Simulation summary

Formula; Space group; System; Functional; Remark; Result
N(CH3)3 on the (111) surface of platinum; -; -; detailed balance with unit sticking on optB88-vdW//rev-vdW-DF2; the same calculation in rev-vdW-DF2 missed its lab check on binding energies; "log10 k_des (s⁻¹) at 200 °C 2.3; log10 k_des (s⁻¹) at 300 °C 4.8; log10 k_des (s⁻¹) at 400 °C 6.6"
cubic Fe; Im-3m, cubic; C interstitial at the 1/2⟨111⟩ edge dislocation, b = 1/2⟨111⟩, ξ ∥ ⟨112⟩, (110) glide plane, defect repeated periodically every 7.0 Å along the line; RPBE; -; "distance between C and its closest neighboring atom in the bulk 1.78 Å; Löwdin charge of C in the bulk -0.96 e"
gaseous PbH; -; name: lead monohydride; ωB97X-D3(BJ); -; "q_Hirshfeld(Pb) 0.16 e; q_Hirshfeld(H) -0.16 e; Pb Hirshfeld spin population 0.98; H Hirshfeld spin population 0.02"
a Si dangling bond (backed by two N and one O) near the interface of Si4O5N2 on Si(001); -; 1.9 Å into the amorphous Si4O5N2 from interface 1, total charge 0, reaction: Si• + NH3 → Si-NH2 + H; LC-ωPBE + transition-state theory with a kT/h prefactor; "one path at one site in one model; the bonds that change differ from those named; the released atom ends up bonded, not free; not checked against measurements"; "log10 of the backward rate constant in s⁻¹, including ZPE correction, at 125 °C -5.7; log10 of the backward rate constant in s⁻¹, including ZPE correction, at 400 °C 2.1"
TiAl3; I4/mmm; Mg on Ti's site; PBEsol on r²SCAN geometries; not checked against measurements; solution energy of Mg relative to bulk Mg and bulk Ti 2.06 eV
solid-state Nb2Br10; -; P-1 phase, molecular solid, 1 formula unit in each primitive cell; r²SCAN-D4//rev-vdW-DF2; "the same calculation in rev-vdW-DF2 missed its lab check on differences between like compounds; melting and decomposition are ignored"; "log10 of the vapor pressure in Pa at 25 °C 1.5; log10 of the vapor pressure in Pa at 75 °C 3.4; log10 of the vapor pressure in Pa at 125 °C 4.9; log10 of the vapor pressure in Pa at 175 °C 6.0; temperature at which the vapour pressure of the solid reaches 1 Torr 313 K"
α-cristobalite SiO2(101) with 4.9 single silanols per nm²; -; "etch step (*O)2SiF2 + CF4(g) → (*O)SiF3 + *OCF3 (CF4 breaking the Si-O back bond; once the site has reacted with 1 HF), 1.63 nm² cell"; HSE06-D3(BJ)//r²SCAN+rVV10; r2SCAN+rVV10 missed its lab check on barriers; "forward barrier from the adsorbed state 3.48 eV; TS energy relative to isolated reactants 3.32 eV; energy barrier for the reverse reaction 2.93 eV; largest energy rise from any state to a later one on the reaction profile (overall barrier) 3.48 eV"
F-terminated bixbyite In2O3(111) (3.4 F nm⁻²); -; reaction In(NMe2)2* + F* → In vacancy + InF(NMe2)2(g) at a top In atom (originally bonded to 3 O and 3 F), lateral cell area of 1.78 nm²; ωB97M-V//r²SCAN+rVV10; "not checked against measurements; a state may be metastable"; energy cost of releasing the etch product from the surface into the gas phase 5.75 eV
ferroelectric LiTaO3; -; titanium incorporated on the tantalum sublattice (Ti_Ta); HSE06; this charge state isn't settled; "minimum Ti–O interatomic distance in charge state +3 1.76 Å; titanium displacement from the lattice site in the +3 charge state 0.61 Å; minimum Ti–O interatomic distance in charge state +2 1.78 Å; titanium displacement from the lattice site in the +2 charge state 0.41 Å; minimum Ti–O interatomic distance in charge state -1 1.86 Å; titanium displacement from the lattice site in the -1 charge state 0.06 Å"
ZrO2:La (Pca2₁, 6.25% cation-site substitution, 1.56% of O sites vacant for charge balance); -; (111) film, +1% biaxial strain, Zr30La2O63 SQS cell, single domain, axis 1 = long axis, axis 3 ∥ P (fluorite reference); r²SCAN+rVV10; not checked against measurements; "stiffness coefficient C44 78 GPa; stiffness coefficient C55 69 GPa; stiffness coefficient C66 99 GPa"
near-interfacial As DB site (backed by one In and two Ga) with fluorine added to it in the Al2O3/In0.5Ga0.5As(110) heterostructure; -; 0.6 Å into In0.5Ga0.5As from interface 1 (top (110) face of In0.5Ga0.5As, in contact with Al2O3); HSE06; "one site in one model; the passivant doesn't stay bonded at the defect; the defect moves or rebonds away from this site"; "total spin magnetization in charge state 0 0.00 μB; shortest bond distance from the F atom, to a neighbouring Al, charge state 0 1.739 Å; IAO partial charge on F (charge state 0) -0.58 e"
etch reaction of SiH2(SiH3)-SiH3 with NH4⁺/F⁻ (silicon cluster model, Si-Si bond breaking, aqueous); -; microsolvated by 3 additional H2O, c(preassociated etchant) = 1 mol/L, associative path; r²SCAN-D4/SMD//B3LYP-D4; this method missed its lab check; "largest free energy barrier at 25 °C measured from the reactants or any preceding minimum 107.9 kJ mol⁻¹; log10 of the pseudo-first-order Eyring rate constant per bond in s⁻¹ at 25 °C and 1 mol/L preassociated etchant -6.1"
gas-phase reaction MoO2F2 + NH3 → MoO2F(NH2) + HF; -; -; PBE0-D3(BJ); -; "modulus of the imaginary harmonic frequency of the transition structure 205 cm-1; N-H distance of the breaking bond at the TS 1.450 Å; Mo-F distance of the breaking bond at the TS 2.392 Å; length of the incipient F-H bond at the first-order saddle point 1.028 Å; length of the incipient Mo-N bond at the first-order saddle point 2.057 Å"
Ru (0001), bare; -; "dicarbonyl(cyclopentadienyl)(ethyl)ruthenium adsorbed on a full inhibitor layer of aniline (bound by aniline → C6H6N* + ½ H2; 1.9 per nm²), less one molecule per cell,, 1.57 nm² supercell, gas pressure 10 Pa"; transition-state theory on r²SCAN+rVV10; "not checked against measurements; with estimated vibrations"; lg θ_eq for molecular adsorption at 250 °C, with no reactions considered 0.0
Si(110) surface with each topmost Si atom capped by one hydrogen atom; -; SnCl4 adsorbed, lateral cell area: 1.25 nm²; rev-vdW-DF2//r²SCAN+rVV10; not checked against measurements; non-dissociative adsorption energy (negative if bound) -0.34 eV
O atom loss from gaseous AsOCl3 to form AsCl3; -; -; CCSD(T)//ωB97X-D3(BJ); not checked against measurements; ΔE_diss(0 K) 3.13 eV